Task: estimate the r2SCAN result for Pt8SiB2 (C2/m).
Answer: C44 42.4 GPa, C55 80.9 GPa, C66 134 GPa, C15 18.1 GPa, C25 -3.6 GPa and C35 50.0 GPa